According to r2SCAN+rVV10, monoclinic Na3PaS6Sr2 (C2/m) has an effective mass of electrons at an angle of 6° to the crystallographic a axis of 38 m_0 and a conduction-band effective mass along b of 45 m_0.

At the r2SCAN+rVV10 level, monoclinic Be2Br5Rb (C2) shows an electron mass 5° off the [10−1] direction of 0.34 m_0, a conduction-band effective mass along b of 0.38 m_0 and an electron mass 26° off the [101] direction of 0.43 m_0.

At the r2SCAN+U level, Cs2VF6 (Immm) shows an electron effective mass along a of 45 m_0.

At the r2SCAN level, orthorhombic GaMgS4Y (Imma) shows a conduction-band effective mass along b of 0.22 m_0, an electron effective mass along the c axis of 0.25 m_0 and an electron effective mass along a of 0.27 m_0.

According to r2SCAN+rVV10, trigonal Br6CsMgSc (P312) has an electron effective mass in the ab plane of 16 m_0 and an electron effective mass along the c axis of 43 m_0.

According to r2SCAN, monoclinic Hf2N6Na3Np (C2/m) has an electron effective mass m_e* at 11° from c of 11 m_0, a m_n* at 11° to the bc-plane normal of 27 m_0 and a conduction-band effective mass along b of 33 m_0.

At the r2SCAN+rVV10 level, rhombohedral CsTe2Y (R-3m) shows an electron effective mass in the ab plane of 0.42 m_0 and an electron effective mass along the c axis of 0.61 m_0.

At the r2SCAN+rVV10 level, C21H14ClFO2 (P-1) shows an electron mass 15° off the [1−11] direction of 9.9 m_0, an electron mass 22° off the [110] direction of 19 m_0 and an electron mass 17° off the [111] direction of 29 m_0.

At the r2SCAN+rVV10 level, monoclinic F4HIn (C2/c) shows an effective mass of electrons at an angle of 19° to the crystallographic a axis of 0.48 m_0, an electron m* at 19° relative to the a–b plane normal of 0.60 m_0 and a conduction-band effective mass along b of 0.63 m_0.

At the r2SCAN level, tetragonal Bi2FeHf2Ni (I-42d) shows an electron effective mass in the ab plane of 0.76 m_0 and an electron effective mass along the c axis of 1.3 m_0.

At the r2SCAN level, monoclinic AgS2SeTlZr (P21/m) shows a conduction-band effective mass along b of 0.79 m_0, an electron mass 5° off the [101] direction of 4.5 m_0 and an electron mass 3° off the [10−1] direction of 20 m_0.

At the r2SCAN+U level, triclinic GeMnO5Y (P-1) shows an electron effective mass m_e* at 8° from c of 1.2 m_0 and an effective electron mass at 23° to the b* axis of 9.9 m_0.

At the r2SCAN level, Cd2UOsO8 (Cmmm) shows an electron effective mass along a of 2.0 m_0, a conduction-band effective mass along b of 3.2 m_0 and an electron effective mass along the c axis of 3.9 m_0.

At the r2SCAN level, Fr4AmO5 (C2) shows an electron mass 20° off the [101] direction of 10 m_0 and an electron mass 6° off the [10−1] direction of 44 m_0.

At the r2SCAN+U level, V4OF11 (C2) shows an electron effective mass along a of 2.8 m_0 and a conduction-band effective mass along b of 17 m_0.

According to r2SCAN, monoclinic Ac2N2Te (C2/c) has an electron effective mass m_e* at 4° from c of 0.32 m_0, a conduction-band effective mass along b of 0.44 m_0 and a m_n* at 4° to the bc-plane normal of 0.72 m_0.

According to r2SCAN, Li3AcP2 (P-3m1) has an electron effective mass in the ab plane of 0.34 m_0 and an electron effective mass along the c axis of 0.55 m_0.

At the r2SCAN level, orthorhombic BaLiMoN3 (Cmcm) shows an electron effective mass along the c axis of 0.28 m_0, an electron effective mass along a of 0.32 m_0 and a conduction-band effective mass along b of 2.1 m_0.

At the r2SCAN level, tetragonal AcBrLa2O4 (P4/mmm) shows an electron effective mass in the ab plane of 0.41 m_0 and an electron effective mass along the c axis of 2.3 m_0.

According to r2SCAN, CaZrF6 (Cmme) has a conduction-band effective mass along b of 5.6 m_0 and an electron effective mass along a of 9.1 m_0.

According to r2SCAN, Li6AsS5I (Cc) has a m_n* at 5° to the bc-plane normal of 0.36 m_0 and a m_e* perpendicular to that axis of 0.35 m_0.

According to r2SCAN, Ba6La2Ga4O15 (Cc) has an electron m* at 2° relative to the a–b plane normal of 0.53 m_0 and a m_e* perpendicular to that axis of 0.45 m_0.

According to r2SCAN, tetragonal O6Rh2U (P42/mnm) has an electron effective mass in the ab plane of 15 m_0.

At the r2SCAN+rVV10 level, RbAgPb2Br6 (R3) shows an electron effective mass in the ab plane of 0.76 m_0 and an electron effective mass along the c axis of 0.65 m_0.

At the r2SCAN level, Cs3Au2F (Cmcm) shows an electron effective mass along a of 0.37 m_0, an electron effective mass along the c axis of 0.84 m_0 and a conduction-band effective mass along b of 3.2 m_0.

At the r2SCAN level, trigonal As5O9Rb3 (P31m) shows an electron effective mass in the ab plane of 0.51 m_0 and an electron effective mass along the c axis of 1.5 m_0.

At the r2SCAN+U level, trigonal F6FePdRb (P312) shows an electron effective mass in the ab plane of 18 m_0.

According to r2SCAN, Na4Sn3F10 (C2/c) has an electron effective mass m_e* at 14° from c of 1.3 m_0, a m_n* at 14° to the bc-plane normal of 4.5 m_0 and a conduction-band effective mass along b of 5.4 m_0.

According to r2SCAN+rVV10, triclinic C30H24N4 (P-1) has an electron effective mass along a of 1.4 m_0.

According to r2SCAN, Cu3VTe3S (R3m) has an electron effective mass in the ab plane of 2.1 m_0 and an electron effective mass along the c axis of 2.2 m_0.

According to r2SCAN, trigonal K3O9PaU2 (P-3m1) has an electron effective mass in the ab plane of 5.7 m_0 and an electron effective mass along the c axis of 7.0 m_0.

According to r2SCAN+rVV10, C13H10BrN3O (P-1) has a m_n* at 7° to the bc-plane normal of 8.9 m_0 and an electron effective mass at 5° from the b axis of 21 m_0.